First-principles data

Crystal  Symmetry  System  Functional  Remark  Formation energy [eV]
C2CrN2Ti3  P4mm, No. 99  neutral carbon vacancy (next to 1 Cr and 5 Ti), 32-atom host supercell, chemical potentials taken from the elemental phases  GGA-PBEsol  -  0.94
Zr3Ta2Ti3Si8  Pm  neutral Zr vacancy (site 2 of 3), 32-atom cell, from the pure elements  PET-OMat-S (machine-learned potential)  -  3.44
In2S  R-3m, No. 166  neutral sulfur vacancy, 24-atom host supercell, In-rich regime  HSE  doubtful: it includes the strain energy of another functional's geometry  0.54
Ag2FeO8RbV2  P-3, No. 147  neutral rubidium-on-silver antisite defect, 42-atom host supercell, chemical potentials taken from the elemental phases  r²SCAN  not the ground state  -2.15
ordered CdSe0.625Te0.375  Pm, No. 6  neutral tellurium-on-selenium antisite defect (site 2 of 5), 32-atom host supercell, chemical potentials taken from the elemental phases  r²SCAN  -  0.41
AgBa2Mg3  R-3m, No. 166  neutral silver vacancy, 24-atom host supercell, chemical potentials taken from the elemental phases  MS2  doubtful: it includes the strain energy of another functional's geometry  0.75
AlCoNb  Amm2, No. 38  neutral cobalt-on-niobium antisite defect (next to 5 Al, 7 Co and 4 Nb), 36-atom host supercell, chemical potentials taken from the elemental phases  vdW-DF-C09  doubtful: it includes the strain energy of another functional's geometry  1.00
In3As2Sb  Pmm2  neutral Sb-on-In antisite (site 3 of 4), 24-atom cell, from the pure elements  GGA-PBEsol  doubtful  1.43